DFT results

## Si, Ag on a lattice site neighboring an interstitial H atom, charge +1, spin 1/2, about C1 symmetry, nucleus: Si with 4 Si at 2.35 to 2.36 Å, 3.74 Å from the atom with the most spin
r2SCAN on HSE06 geometries results
atomic spin population (Voronoi partitioning): 0.031 electrons

## yttrium-doped tetragonal ZrO2 (space group P42/nmc) with Y on 6.25% of its cation sites and compensating vacancies on 1.56% of its O sites, stress-free, one quasi-random Zr30Y2O63 cell
PBEsol results
minimum pseudocubic lattice parameter: 5.084 Å
intermediate pseudocubic lattice parameter: 5.090 Å
longest pseudocubic lattice constant: 5.158 Å

## Si2ON2 in Cmc21, interstitial Ru
DD-RSH-CAM results
remark: a lower state may be missing; less sure for a partly filled d or f shell; a charge may not be stable; the carriers may be the host's own; the host's gap may be too wide; this method missed its lab check
trap level Et − Ev (2+/3+): 0.23 eV
trap depth Ec − Et (2+/3+): 7.88 eV

## Mo(C6H6)2 on the (110) surface of molybdenum precovered with 4.6 NH species per nm², 1.75 nm² cell
rev-vdW-DF2 results
smallest bond length between C of the adsorbate and Mo of the surface: 2.26 Å
longest Mo-C bond length in the adsorbate: 2.53 Å
largest C-C bond length inside the adsorbate: 1.49 Å

## β-Ga2O3 in C2/m, #12, Zn_i migration, path: the lowest for long-range travel along one line, charge +2
HSE06 results
remark: an unconfirmed saddle; not checked against measurements
Em: 0.66 eV

## hydroxyl-terminated monoclinic ZrO2(-111) with 4.5 bridging OH/nm², loaded with 1.5 HCl/nm², 1.33 nm² cell
HSE06//r2SCAN+rVV10 results
remark: a rebuilt layer, which a real surface needn't reach
change in vacuum level on surface modification, aligned to the potential in the slab interior: 0.51 eV

## gas-phase bond fission of GeF2Br yielding GeFBr + F
CCSD(T)//ωB97X-D3(BJ) results
remark: not checked against measurements
dissociation energy at 0 K: 3.12 eV

## Al3Ni in Pnma, Ni on Al's site, the 4c Al site
PBEsol + defect scattering theory results
remark: not checked against measurements
orientationally averaged specific residual resistivity (dilute limit): 19.7 μΩ cm per at.%

## unsaturated bond on a Si atom bonded to three C atoms, close to the interface of Al2O3 on 4H-SiC(0001), 0.8 Å into the 4H-SiC from interface 1, the Si face, (0001), of 4H-SiC against Al2O3, total charge 0, reaction: Si• + H2 → Si-H + H
HISS + transition-state theory with a kT/h prefactor results
remark: one path at one site in one model; the same calculation in HSE06 missed its lab check
lg(kf/s⁻¹), ZPE-corrected, at 125 °C: 7.6
lg(kf/s⁻¹), ZPE-corrected, at 400 °C: 10.0

## Zn at the Σ11 (113)[1-10] STGB in fcc Ir, substituting for Ir, 8.16 solute atoms per nm²
r²SCAN results
shortest Zn-Ir contact: 2.53 Å
minimum Zn–Zn separation: 2.72 Å
Bader charge of the Zn solute: 0.58 e
solute-induced expansion normal to the boundary (relative to the clean boundary): -0.07 Å

## Σ9 (221)[1-10] symmetric tilt grain boundary in L12 Al3Sc
r²SCAN results
r_void,max (void center to nearest nucleus): 2.24 Å

## zincblende GaN with 4.17% Sb cation substitution, stress-free, one quasi-random Ga46Sb2N48 cell
r²SCAN results
remark: not checked against measurements
ΔE vs. wurtzite (B4): 19.5 meV per formula unit

## bare (111)-oriented copper surface, F atom (bonded to Al, and to Cu of the surface) of intact adsorbed AlMe2F, coverage 1.14 per nm²
r2SCAN+rVV10 results
F-Al bond distance: 1.73 Å
adsorbate–substrate bond distance d(F–Cu): 2.17 Å
height relative to the topmost heavy atom of the surface before adsorption: 2.2 Å

## AlSb in F-43m, P on Al's site, neutral, 1e20 defects/cm³
r2SCAN + T-matrix and Boltzmann transport results
remark: this method missed its lab check
lattice thermal conductivity at 300 K with defect scattering from the mass difference only: 62.4 W m⁻¹ K⁻¹
LTC at 300 K with the defect modelled solely by changes in interatomic force constants: 19.6 W m⁻¹ K⁻¹

## gas-phase dissociative electron attachment e⁻ + GeMeI2 → GeMeI⁻ + I
ωB97M-V//ωB97X-D3(BJ) results
remark: not checked against measurements
minimum energy thermochemically required for the reaction at 0 K: 0.08 eV

## B3 AlP, Na substitutional on Al
HSE06 results
trap level Et − Ev (0/1+): 0.22 eV
trap depth Ec − Et (0/1+): 2.06 eV
trap level Et − Ev (1−/0): 0.92 eV
trap depth Ec − Et (1−/0): 1.37 eV
trap level Et − Ev (2−/1−): 1.17 eV
trap depth Ec − Et (2−/1−): 1.12 eV

## one Nb atom on free-standing nanoporous graphene with a F-terminated one-ring pore (6 C atoms removed, 6 rim atoms each bonded to one F)
rev-vdW-DF2 on r2SCAN+rVV10 geometries results
remark: the same calculation in r2SCAN+rVV10 missed its lab check; a lower state that displaces an atom of the sheet isn't counted
binding energy at the most stable site, relative to the free atom (positive = bound): 1.98 eV
energy of the lowest-energy site referenced to the adatom on the pristine sheet: -0.51 eV

## polar orthorhombic (Pca21) Hf0.5Zr0.5O2 with Ga on 6.25% of the cation sites and Ta on 6.25% of the cation sites, stress-free, one quasi-random Hf14Zr14Ga2Ta2O64 cell, uniform polarization reversal with oxygen crossing the cation planes, through Pbcm
HSE06 on r2SCAN+rVV10 geometries results
remark: not checked against measurements
activation barrier for ferroelectric switching: 173.6 meV per formula unit

## a shorted capacitor of polar (Pca21) Hf0.5Zr0.5O2 (001) between Ti-ended TiN(111) electrodes, 8 cation planes thick, ordered alloy, rock-salt TiN strained to fit the film, abrupt single-domain model, polarization counted from cubic fluorite, with 1/6 O added for each outermost cation at its top interface, polarized toward the top interface
RPBE on r2SCAN+rVV10 geometries results
remark: not checked against measurements; sensitive to spin
electric field across the film thickness (negative when opposing the polarisation): 0.0 MV/cm

## substitutional I on the Se site in freestanding 2H-MoSe2 monolayer
HSE06 results
remark: not checked against measurements
neutral-defect formation energy with μ_I and μ_Se from solid I and solid Se: 2.04 eV

## the first intermediate in the aqueous cleavage of the Si-C bond of SiF3-CH3 (a cluster model of a low-k organosilicate) by water (helped by ethylenediamine), 3 further explicit waters, etchant at 1 mol/L, associative path; at this point: adduct
B3LYP-D4/C-PCM results
Si-C bond distance (bond to the leaving group): 1.869 Å
internuclear separation R(Si–O) of the new bond: 1.674 Å
angle θ between the newly formed bond and the bond to the leaving group (LG): 122 deg

## 4H-SiC, B substitutional on C neighboring an interstitial F atom, 4H polytype, charge 0, Cs symmetry, local vibrational mode: the 2nd highest of 2, in a phonon gap
RPBE at r2SCAN's lattice results
remark: its lab check passed, but had no case like this
harmonic vibrational wavenumber: 659 1/cm

## gas-phase dissociative ionization e⁻ + CH3CHFCH3 → iPr + F⁺ + 2 e⁻, parent molecule: 2-fluoropropane
ωB97M-V//ωB97X-D3(BJ) results
minimum energy thermochemically required for the reaction at 0 K: 22.34 eV

## gaseous IrCp(chd), name: (1,3-cyclohexadiene)(cyclopentadienyl)iridium
ωB97M-V//ωB97X-D3(BJ) results
energy of the relaxed cation relative to the cation at the neutral geometry: -0.53 eV

## bare CoSi2(111), ending in a Si-Co-Si trilayer, surface Co atom (bonded to 7 Si, and to Br of the adsorbate; 0.5 Å below the adsorbate-free surface's top heavy atom) beside adsorbed atomic Br, coverage 0.91 per nm²
RPBE ΔSCF on r2SCAN+rVV10 geometries results
remark: its lab check passed, but had no case like this; its calibration, in a metal, may not carry over
BE(Co 2p3/2) relative to the Fermi edge with single-line experimental calibration: 778.28 eV

## rutile-structured SnO2(110) after surface fluorination to 9.3 F/nm², reaction Sn* + 4 F* + Sn(acac)2(g) → Sn vacancy + SnF3(acac)(g) + SnF(acac)(g) at a top Sn atom (originally bonded to 5 O and 1 F), 1.29 nm² cell
ωB97M-V//r2SCAN+rVV10 results
remark: r2SCAN+rVV10 missed its lab check on which materials etch; sensitive to the slab's thickness
overall energy of reaction per atom etched: 5.32 eV

## CH3I adsorbate on the silicon-terminated (112) face of tetragonal-phase MoSi2
r2SCAN+rVV10//rev-vdW-DF2 results
remark: the same calculation in rev-vdW-DF2 missed its lab check
ΔE_ads (negative for stable adsorption): -0.58 eV
formation energy w.r.t. CH4(g) + HI(g) + H2(g): 0.15 eV

## alpha-quartz SiO2, interstitial Pt atom
r2SCAN with HSE06 band edges results
remark: a lower state may be missing
most positive stable charge state: 2 e
minimum stable charge state: -2 e

## self-supporting (100)-cut sheet of tetragonal anatase (I41/amd) TiO2 made up of 8 layers of cations, 2×1 cell, with 4 HCl taken up on each face per 72 Å² cell
one-shot HSE06 on r2SCAN+rVV10 orbitals and geometries results
remark: not checked against measurements; sensitive to the arrangement of H; one-shot gaps come out too wide in this compound; the k-mesh can miss a band edge
EA (average of both surfaces): 4.88 eV
theoretical band gap (counting any surface states): 3.64 eV

## cyclo[C(CHCH3)CHCHCHCH]* → cyclo[C(CHCH2)CHCHCHCH]* + H* on Ni(111)
RPBE//rev-vdW-DF2 results
remark: not checked against measurements
reaction energy with each species adsorbed separately: 0.11 eV

## CHCHC on the silicon-terminated IrSi(011) surface, Miller index referred to axes b < a < c
rev-vdW-DF2 results
smallest bond length between C of the adsorbate and Ir of the surface: 1.95 Å
smallest bond length between C of the adsorbate and Si of the surface: 1.87 Å
largest C-C bond length inside the adsorbate: 1.42 Å
C–H bond distance in the adsorbate: 1.09 Å

## TiN in Fm-3m, #225, close-packed ledge of type B (triangular microfacet) on the (111) surface, N-terminated,, unreconstructed, one layer high, from the vicinal (331) surface with terraces 6.0 Å wide, lowest-energy edge termination in PBEsol at midway chemical potentials, whose least coordinated atom is N with 3 neighbours, with 0.67 fewer N atoms per period than the crystal and its terraces would have
r2SCAN+rVV10 on rescaled PBEsol geometries results
remark: this method missed its lab check; the unreconstructed terrace may be unstable against steps
step formation energy per period at chemical potentials midway between the elemental limits: -47 meV
formation energy per unit length of step edge (chemical potentials centered between the pure-element bounds): -15.6 meV/Å
formation energy per step period at the chemical potential of elemental titanium: -1411 meV
formation energy per step period at the chemical potential of elemental nitrogen: 1317 meV